Calculated properties

DFT-r2SCAN predicts that YCu3AsP in No. 164 (SL with (m, n) = (2, 2)) has a formation energy of -0.6 eV per atom.

DFT-r2SCAN gives NbIrCo2 in Ama2 a density of states within about 0.4 eV of the Fermi level of 0.818 states/eV per atom, a spin polarisation near the Fermi level of -54.98 % and a largest spin moment on one atom of 1.329 μB.